First-principles data

r²SCAN+rVV10 run on initially bare rutile TiO2(110), after replacing 5.2 O per nm² by S, simulation cell with a 1.15 nm² cross-section parallel to the surface (remark: from a provisional projection; sensitive to the slab's thickness) finished: mean ICOHP of the intact back bonds to O before the modification (surface Ti bonded to 1 S of the added atoms) = -4.24 eV, mean ICOHP of the intact back bonds to O after the modification (surface Ti bonded to 1 S of the added atoms) = -4.51 eV
r²SCAN+rVV10 run on rearranged fluorinated m-HfO₂(1̄11) with surface F, after HF adsorption to a coverage of 3.1 nm⁻², simulation cell with a 1.31 nm² cross-section parallel to the surface (remark: a rebuilt layer, which a real surface needn't reach; from a provisional projection) finished: mean ICOHP of the intact back bonds to O before the modification (lifted surface Hf bonded to 1 F of the added atoms) = -5.61 eV, mean ICOHP of the intact back bonds to O after the modification (lifted surface Hf bonded to 1 F of the added atoms) = -4.39 eV
r²SCAN+rVV10 run on initially bare monoclinic WO3(001), after adsorbing 1.8 HBr per nm², 1.08 nm² cell (remark: from a provisional projection) finished: mean ICOHP of the intact back bonds to O before the modification (surface W bonded to 1 Br of the added atoms) = -6.62 eV, mean ICOHP of the intact back bonds to O after the modification (surface W bonded to 1 Br of the added atoms) = -6.86 eV